Computed values

La2Al2SiGeO10 [C2] | PBEsol+D3 (remark: doubtful: the cell and its end members may not have kept one structure) | mixing enthalpy with respect to C2/c LaAlGeO5 and C2/c LaAlSiO5: 3.154 meV/atom